{"compound": "digallium triselenide (Ga2Se3)", "space_group": "#36", "experimental value": "Ga2Se3 (phase not stated): formation enthalpy = -406 kJ/mol", "method": "rVV10", "formation energy [eV per atom]": -0.47}
{"compound": "SrMn2Bi2", "space_group": "#139", "system": "P = 0.5 GPa", "method": "LDA", "magnetic moment [μB per atom]": 0.00}